DFT results

When the gas-phase reaction CF3Cl → CF2Cl + F is calculated with PBE0-D3(BJ), the interatomic distance from carbon to the fluorine atom of the leaving ligand in the reactant is 1.322 angstrom, the total WMBO to the leaving ligand is 0.92, the reciprocal of the compliance constant of the bond that breaks is 582 N/m, the sum of Bader atomic charges over the leaving ligand in the reactant is -0.64 e and the non-ZPE-corrected dissociation energy to fragments in their unrelaxed geometries is 511 kJ mol⁻¹.